LiTlRhMo2O3(PO4)3 (P21/m) was studied in r2SCAN+U, where its atomic volume equals 13 Å³/atom. Within r2SCAN, Mg7Cd2Fe21O39N (Cm) is found to have an atomic volume of 11 Å³/atom. FeCoIrPt (P42/mmc) was studied in r2SCAN, where its atomic volume equals 13 Å³/atom. Na2WSe3S (Pnma) (spin-restricted) was studied in r2SCAN, where its atomic volume equals 29 Å³/atom. La2PdSiO6 (P21/c) was studied in r2SCAN, where its atomic volume equals 14 Å³/atom. Within r2SCAN, CaMnHf2Se6 (Cmc21) is found to have an atomic volume of 24 Å³/atom. Within r2SCAN, ZrNiCu2 (Pmc21) is found to have an atomic volume of 14 Å³/atom. Li3Fe2O5 (P-1) was studied in r2SCAN+U, where its atomic volume equals 9 Å³/atom. Nb2VS9 (P21/m) was studied in r2SCAN+D4, where its atomic volume equals 19 Å³/atom. Within r2SCAN+rVV10, GeSe2 (germanium diselenide) (Pmc21) (spin-restricted) is found to have an atomic volume of 27 Å³/atom. SiNH (Pmn21) was studied in r2SCAN, where its atomic volume equals 11 Å³/atom. Within r2SCAN+rVV10, CsBaBi (P4/nmm) is found to have an atomic volume of 54 Å³/atom. Within r2SCAN+U, Ni2SiO5 (C2) is found to have an atomic volume of 12 Å³/atom. Cu2ZnFeAl3Te8 (P-421m) was studied in r2SCAN+rVV10, where its atomic volume equals 28 Å³/atom. Within r2SCAN+rVV10, Cr2CuAs2 (P4/nmm) is found to have an atomic volume of 15 Å³/atom. Within r2SCAN, CaAg2WS4 (Imm2) is found to have an atomic volume of 22 Å³/atom. Within r2SCAN, Li2Ti2Te3 (P63/mmc) is found to have an atomic volume of 23 Å³/atom. SrCrCoPdP3 (P4mm) was studied in r2SCAN, where its atomic volume equals 18 Å³/atom. Within r2SCAN, MnRhCuAl2 (I4mm) is found to have an atomic volume of 13 Å³/atom. Within r2SCAN, Y2Cr3Sn5 (P4/mnc) is found to have an atomic volume of 23 Å³/atom. Within r2SCAN+rVV10, RbSrSb (P4/nmm) is found to have an atomic volume of 45 Å³/atom. Nb5Si2 (C2/m) was studied in r2SCAN, where its atomic volume equals 17 Å³/atom. Within r2SCAN, V3Mn4Ga (R-3m) is found to have an atomic volume of 14 Å³/atom. SnMoN (P-3) was studied in r2SCAN+rVV10, where its atomic volume equals 20 Å³/atom. PS3 (C2) was studied in r2SCAN+rVV10, where its atomic volume equals 24 Å³/atom. Ni3SiO5 (P21/m) was studied in r2SCAN+U, where its atomic volume equals 9 Å³/atom. Within r2SCAN+rVV10, RuSiO6 (P-1) is found to have an atomic volume of 13 Å³/atom. Within r2SCAN+rVV10, VSb2Se7 (P-1) is found to have an atomic volume of 27 Å³/atom. Within r2SCAN+rVV10, Mg3SnP2Se2 (P3m1) is found to have an atomic volume of 26 Å³/atom. Within r2SCAN, Zr6SnSi2 (Pnma) is found to have an atomic volume of 21 Å³/atom. Mg2InSbN4 (Pmn21) was studied in r2SCANh, where its atomic volume equals 14 Å³/atom. CoPd3S4 (P42/m) was studied in PBEsol, where its atomic volume equals 16 Å³/atom.